We ran PET-OMat-S (machine-learned potential) on YAlSn (space group P-6m2) (on the lattice of LaAlSn) (remark: without LO-TO splitting) and found that its highest optical phonon frequency at Γ is 291 cm-1.

When ZnNbF6 (space group P312, no. 149) is calculated with PBEsol (remark: without LO-TO splitting), the highest optical phonon frequency at Γ is 595 cm-1.

When Pb2SnGeP4 (space group I-4, no. 82) is calculated with PBEsol (remark: without LO-TO splitting), the highest optical phonon frequency at Γ is 351 cm-1.

We ran PBEsol on Nb5Fe (space group Cmmm, no. 65) (remark: without LO-TO splitting) and found that its highest optical phonon frequency at Γ is 241 cm-1.

When Pb5SnS2Te4 (space group Pm, no. 6) ((100) biaxial strain, ε = -2.4%) is calculated with r2SCAN (remark: without LO-TO splitting), the highest optical phonon frequency at Γ is 183 cm-1.

We ran PET-OMAD-S (machine-learned potential) on BaMgZnAl (space group F-43m, no. 216) (P = 1.5 GPa) (remark: without LO-TO splitting) and found that its highest optical phonon frequency at Γ is 207 cm-1.

We ran optB88-vdW on Sr2GeI6 (space group R-3m, no. 166) (remark: without LO-TO splitting) and found that its highest optical phonon frequency at Γ is 178 cm-1.

We ran HSE06 on SrCaN4 (space group C2, no. 5) (remark: without LO-TO splitting) and found that its highest optical phonon frequency at Γ is 1664 cm-1.

We ran r2SCAN+D3(BJ) on HfZr2S3Se3 (space group P3m1, no. 156) (remark: without LO-TO splitting) and found that its highest optical phonon frequency at Γ is 331 cm-1.

We ran LDA on Ba3BeN2O (space group P4/mmm, no. 123) (remark: without LO-TO splitting) and found that its highest optical phonon frequency at Γ is 1209 cm-1.

When Mn5SSe3Te (space group R3m, no. 160) (with the lattice vectors of Zn5SSe3Te) is calculated with SevenNet-l3i5 (machine-learned potential) (remark: without LO-TO splitting), the highest optical phonon frequency at Γ is 296 cm-1.

We ran PBEsol on Ac2YTl3Te6 (space group C2/m, no. 12) ((010) biaxial strain, ε = -1%) (remark: without LO-TO splitting) and found that its highest optical phonon frequency at Γ is 142 cm-1.

We ran r2SCAN on CuHg2AlTe4 (space group I-42m, no. 121) (remark: without LO-TO splitting) and found that its highest optical phonon frequency at Γ is 292 cm-1.

We ran PET-OMat-S (machine-learned potential) on full-Heusler FeCo2Ge (remark: without LO-TO splitting) and found that its highest optical phonon frequency at Γ is 234 cm-1.

We ran r2SCAN on K2Na2TiTe4 (space group C222, no. 21) (remark: without LO-TO splitting) and found that its highest optical phonon frequency at Γ is 288 cm-1.

We ran PBEsol on Sc2SnAs (space group R-3m, no. 166) (remark: without LO-TO splitting) and found that its highest optical phonon frequency at Γ is 278 cm-1.

We ran rVV10 on Ga2TeS (space group P-3m1, no. 164) (+6.75% [1-100]/[0001] shear strain) (remark: without LO-TO splitting) and found that its highest optical phonon frequency at Γ is 287 cm-1.

When VCoSi (space group F-43m, no. 216) (+2.4% (001) biaxial strain, out-of-plane dimension fixed) is calculated with PET-OMat-S (machine-learned potential) (remark: without LO-TO splitting), the highest optical phonon frequency at Γ is 342 cm-1.

When CdZn3S4 (space group P-4m2, no. 115) (with the lattice vectors of CdZn3Se4) is calculated with HSE06 (remark: without LO-TO splitting), the highest optical phonon frequency at Γ is 279 cm-1.

We ran PBEsol on AuSn2 (space group R-3m, no. 166) (+2.25% [11-20]/[0001] shear strain) (remark: without LO-TO splitting) and found that its highest optical phonon frequency at Γ is 113 cm-1.

When HfZrNiS4 (space group Cm, no. 8) ((001) biaxial strain, ε = -1%) is calculated with PET-OMat-S+D3(BJ) (machine-learned potential) (remark: without LO-TO splitting), the highest optical phonon frequency at Γ is 402 cm-1.

We ran HSE06 on V5Al (space group Cmmm) (at 20 GPa) (remark: without LO-TO splitting) and found that its highest optical phonon frequency at Γ is 446 cm-1.

When CuScO2 (space group Pna21, no. 33) is calculated with PBEsol (remark: without LO-TO splitting), the highest optical phonon frequency at Γ is 622 cm-1.

We ran MACE-MPA-0 (machine-learned potential) on Hg4Se3S (space group Amm2, no. 38) (-4.5% axial strain in the [010] direction) (remark: without LO-TO splitting) and found that its highest optical phonon frequency at Γ is 214 cm-1.

We ran MACE-MPA-0 (machine-learned potential) on HfW2N (space group P4/nmm, no. 129) (remark: without LO-TO splitting) and found that its highest optical phonon frequency at Γ is 583 cm-1.

When NbInSn (space group Cmcm, no. 63) is calculated with PBEsol (remark: without LO-TO splitting), the highest optical phonon frequency at Γ is 220 cm-1.

When Pb2Ge3S2Se3 (space group R3m, no. 160) (P = 0.5 GPa) is calculated with r2SCAN (remark: without LO-TO splitting), the highest optical phonon frequency at Γ is 244 cm-1.

When Mn2NiSi (space group P4/mmm, no. 123) is calculated with PBEsol (remark: without LO-TO splitting), the highest optical phonon frequency at Γ is 374 cm-1.

We ran GFN1-xTB (tight binding) on W4S3Se5 (space group P3m1, no. 156) (remark: doubtful: it relaxed to a cell whose proportions differ from the given one's by over 8%; without LO-TO splitting) and found that its highest optical phonon frequency at Γ is 417 cm-1.

We ran HSEsol on cubic Laves phase ZrCr2 (remark: without LO-TO splitting) and found that its highest optical phonon frequency at Γ is 337 cm-1.

When Nb3Ni2 (space group I4/mmm, no. 139) is calculated with PBEsol (remark: without LO-TO splitting), the highest optical phonon frequency at Γ is 236 cm-1.

When LuCuO2 (space group P63/mmc) is calculated with r2SCAN (remark: without LO-TO splitting), the highest optical phonon frequency at Γ is 743 cm-1.